Computed values

hexagonal lanthanum(III) oxide in P3̄m1, no. 164, Si_La–Y_La center, charge 0, spin 1/2, about Cs symmetry, nucleus: La with 7 O at 2.35 to 2.75 Å, 6.64 Å from the atom with the most spin, mean of 2 alike by DFT-HSE06 (remark: this charge is never the stable one; the isotropic part lacks core polarization) -> ¹³⁹La Fermi contact hyperfine coupling 13.5 MHz, ¹³⁹La dipolar hyperfine term A_dip (A∥ = A_iso + 2A_dip) -0.22 MHz